formula  case  functional  remark  result
α-cristobalite SiO₂(101) surface with 4.9 F atoms per nm²  surface O atom (bonded to 2 Si; 2.5 Å below the surface's top heavy atom; one of 16 alike)  HSE06 ΔSCF on r2SCAN+rVV10 geometries  its lab check passed, but had no case like this  O 1s photoelectron peak position on a vacuum-referenced binding-energy scale calibrated with one experimental line 539.20 eV
monoclinic ZrO₂(1̄11) hydroxylated to 4.5 bridged OH groups/nm²  O atom (in C2H7NOZr; bonded to H and Zr) of the adsorbed product of the step (O)2Zr(NMe2)2* + H2O → (O)2Zr(NMe2)(OH)* + HNMe2 (earlier: Zr(NMe2)4 binds at O-H and loses NMe2 as HNMe2, then the grafted group loses NMe2 as HNMe2 to another O-H), surface concentration Γ = 0.75 nm⁻²  r2SCAN ΔSCF on r2SCAN+rVV10 geometries  its lab check passed, but had no case like this; the product may have lower forms  BE(O 1s) relative to E_vac of the surface prior to adsorption (single-line experimental calibration) 536.09 eV; O 1s core-level shift with respect to the substrate line 1.43 eV; initial-state component of the O 1s binding energy shift with respect to the substrate line 0.00 eV; ΔBE_final(O 1s) vs. substrate peak 1.43 eV